{"compound": "InAl3P4", "space_group": "P-43m", "system": "Y on In's site, an ordered alloy", "method": "DD-RSH-CAM", "Y–P nearest-neighbour bond length for charge 0 [Å]": 2.64, "off-center displacement of Y (charge state 0) [Å]": 0.02}